Calculated properties

With r²SCAN, we obtain for MoPd5Cu4 (space group P4/mmm) an interband contribution to ε2 at 3 eV of 13 and an interband contribution to ε2 at 5 eV of 6.7. Calculations on NbCuAl (space group Amm2) with r²SCAN yield an interband contribution to ε2 at 0.5 eV of 67, an interband contribution to ε2 at 0.75 eV of 56, an interband contribution to ε2 at 1 eV of 53, an interband contribution to ε2 at 1.25 eV of 51, an interband contribution to ε2 at 1.5 eV of 33 and an interband contribution to ε2 at 2 eV of 21. Calculations on La₂Ir₂Cu (space group C2/c, #15) with r²SCAN yield an interband contribution to ε2 at 0.5 eV of 40, an interband contribution to ε2 at 0.75 eV of 36, an interband contribution to ε2 at 1 eV of 29, an interband contribution to ε2 at 1.25 eV of 27, an interband contribution to ε2 at 1.5 eV of 27 and an interband contribution to ε2 at 2 eV of 22. Calculations on Bi8Se3 (space group R-3m) with r2SCAN+rVV10 yield an interband contribution to ε2 at 0.5 eV of 44, an interband contribution to ε2 at 0.75 eV of 31, an interband contribution to ε2 at 1 eV of 28, an interband contribution to ε2 at 1.25 eV of 25, an interband contribution to ε2 at 1.5 eV of 25 and an interband contribution to ε2 at 2 eV of 32. With r²SCAN, we obtain for Cr5Ga (space group Cmmm) an interband contribution to ε2 at 3 eV of 22 and an interband contribution to ε2 at 5 eV of 11. Calculations on Ta₃Ga (space group I4̄, #82) with r²SCAN yield an interband contribution to ε2 at 3 eV of 17 and an interband contribution to ε2 at 5 eV of 11. With r²SCAN, we obtain for Zr₂WSi₂ (space group P4/mbm, #127) an interband contribution to ε2 at 3 eV of 16 and an interband contribution to ε2 at 5 eV of 9.1. With r²SCAN, we obtain for CaPdAuBi (space group F-43m) an interband contribution to ε2 at 3 eV of 10 and an interband contribution to ε2 at 5 eV of 7.9. With r²SCAN, we obtain for Zr₂NiIr (space group Amm2, #38) an interband contribution to ε2 at 0.5 eV of 86, an interband contribution to ε2 at 0.75 eV of 52, an interband contribution to ε2 at 1 eV of 37, an interband contribution to ε2 at 1.25 eV of 28, an interband contribution to ε2 at 1.5 eV of 28 and an interband contribution to ε2 at 2 eV of 21. With r²SCAN, we obtain for Sc₃Ag₂Zn₉ (space group Immm, #71) an interband contribution to ε2 at 3 eV of 9.6 and an interband contribution to ε2 at 5 eV of 8.2. Calculations on BaPdInGa (space group R3m, #160) with r²SCAN yield an interband contribution to ε2 at 0.5 eV of 45, an interband contribution to ε2 at 0.75 eV of 25, an interband contribution to ε2 at 1 eV of 21, an interband contribution to ε2 at 1.25 eV of 25, an interband contribution to ε2 at 1.5 eV of 15 and an interband contribution to ε2 at 2 eV of 8.4. Calculations on Y₅Sc (space group P6̄2m, #189) with r²SCAN yield an interband contribution to ε2 at 0.5 eV of 25, an interband contribution to ε2 at 0.75 eV of 29, an interband contribution to ε2 at 1 eV of 28, an interband contribution to ε2 at 1.25 eV of 24, an interband contribution to ε2 at 1.5 eV of 21 and an interband contribution to ε2 at 2 eV of 20. Calculations on CaIr2Ga2 (space group I4/mmm) with r²SCAN yield an interband contribution to ε2 at 0.5 eV of 14, an interband contribution to ε2 at 0.75 eV of 14, an interband contribution to ε2 at 1 eV of 31, an interband contribution to ε2 at 1.25 eV of 49, an interband contribution to ε2 at 1.5 eV of 28 and an interband contribution to ε2 at 2 eV of 16. Calculations on Pd₁₅PtBi₄ (space group P4/mmm, #123) with r²SCAN yield an interband contribution to ε2 at 3 eV of 12 and an interband contribution to ε2 at 5 eV of 6.5. Calculations on Rb₂YZn₃F₁₂ (space group R3̄m, #166) with r²SCAN yield an interband contribution to ε2 at 0.5 eV of 12, an interband contribution to ε2 at 0.75 eV of 1.4, an interband contribution to ε2 at 1 eV of 0.32, an interband contribution to ε2 at 1.25 eV of 0.21, an interband contribution to ε2 at 1.5 eV of 0.15 and an interband contribution to ε2 at 2 eV of 0.36. Calculations on CoSi₄ (space group P3₁21, #152) with r²SCAN yield an interband contribution to ε2 at 0.5 eV of 33, an interband contribution to ε2 at 0.75 eV of 36, an interband contribution to ε2 at 1 eV of 23, an interband contribution to ε2 at 1.25 eV of 25, an interband contribution to ε2 at 1.5 eV of 20 and an interband contribution to ε2 at 2 eV of 28. Calculations on YScRh2 (space group P4/mmm) with r²SCAN yield an interband contribution to ε2 at 0.5 eV of 82, an interband contribution to ε2 at 0.75 eV of 44, an interband contribution to ε2 at 1 eV of 34, an interband contribution to ε2 at 1.25 eV of 20, an interband contribution to ε2 at 1.5 eV of 15 and an interband contribution to ε2 at 2 eV of 9.1. With r²SCAN, we obtain for TmAgGe (space group P6̄2m, #189) an interband contribution to ε2 at 0.5 eV of 15, an interband contribution to ε2 at 0.75 eV of 11, an interband contribution to ε2 at 1 eV of 18, an interband contribution to ε2 at 1.25 eV of 24, an interband contribution to ε2 at 1.5 eV of 23 and an interband contribution to ε2 at 2 eV of 18. Calculations on ordered YMg₁.₅Zn₁.₅ (space group R3m, #160) with r²SCAN yield an interband contribution to ε2 at 3 eV of 17 and an interband contribution to ε2 at 5 eV of 5.4. With r²SCAN, we obtain for Pd₅Cu₂Zn₂ (space group Cm, #8) an interband contribution to ε2 at 3 eV of 10 and an interband contribution to ε2 at 5 eV of 5.9. Calculations on SrCu₂GaAl₂ (space group Cmcm, #63) with r²SCAN yield an interband contribution to ε2 at 3 eV of 18 and an interband contribution to ε2 at 5 eV of 5.3. With r²SCAN, we obtain for Ta₃Nb₄Zn (space group P4/mmm, #123) an interband contribution to ε2 at 0.5 eV of 99, an interband contribution to ε2 at 0.75 eV of 59, an interband contribution to ε2 at 1 eV of 43, an interband contribution to ε2 at 1.25 eV of 35, an interband contribution to ε2 at 1.5 eV of 27 and an interband contribution to ε2 at 2 eV of 21. With r²SCAN, we obtain for CuAu2Zn3 (space group Cmmm) an interband contribution to ε2 at 0.5 eV of 76, an interband contribution to ε2 at 0.75 eV of 27, an interband contribution to ε2 at 1 eV of 12, an interband contribution to ε2 at 1.25 eV of 7.6, an interband contribution to ε2 at 1.5 eV of 6.7 and an interband contribution to ε2 at 2 eV of 11. With r²SCAN, we obtain for Sc4Rh2CuZn (space group R-3m) an interband contribution to ε2 at 0.5 eV of 87, an interband contribution to ε2 at 0.75 eV of 34, an interband contribution to ε2 at 1 eV of 17, an interband contribution to ε2 at 1.25 eV of 8.7, an interband contribution to ε2 at 1.5 eV of 6.9 and an interband contribution to ε2 at 2 eV of 7.9.